At the r2SCAN+rVV10 level, hexafluoroacetylacetone (enol) adsorbed on bare Si(100), with buckled dimers (p(2×2)) (molecular adsorption, coverage 0.85 nm⁻²) shows a deformation energy of the surface of 0.38 eV, a deformation energy of the adsorbate of 3.67 eV, an interaction energy of the deformed adsorbate and surface of -7.15 eV and a nonlocal dispersion term of the adsorption energy of -0.44 eV.

According to RPBE//r2SCAN+rVV10, the reaction imidazole → C3H3N2* + H* (by C-H scission, on the surface's metal atoms) on clean TiN (100) facet (slab cell with a surface area of 1.16 nm²) (remark: r2SCAN+rVV10 missed its lab check on barriers; its electronic state is in doubt) has an activation barrier (from the adsorbed state) of 1.28 eV and a transition-state energy (relative to the separated reactants) of 1.01 eV.

According to HSE06 on r2SCAN geometries, a Ga atom (bonded to 5 O; to 6 O without the defect; 2.32 Å from the defect) at an O vacancy (charge +2; the missing O was bonded to 2 In and 2 Ga; nearest metals In at 2.2 Å, Ga at 2.2 Å, Ga at 2.3 Å, In at 2.4 Å and In at 3.0 Å) in amorphous In-Ga-Zn oxide (In:Ga:Zn = 3:2:1) (remark: such values missed their lab check; a learned potential made the glass; includes a lasting rearrangement of the glass) has a quadrupole coupling C_Q of ⁷¹Ga of -3.9 MHz.

At the r2SCAN + Landauer transport level, the Σ89 (850)[001] symmetric tilt grain boundary in fcc Ir (remark: this method missed its lab check; may not be converged) shows a specific resistance of 0.507 fΩ m², a mean electron reflection probability of 50.8 % and a Landauer conductance per area of 1.004 ×10¹⁵ S/m².